Computed values

hexagonal barium aluminum silicide (BaAlSi) (P-6m2, No. 187), under biaxial strain of -1.5% in the (0001) plane, other dimensions fixed by AM05 -> calculated energy gap 0.0 eV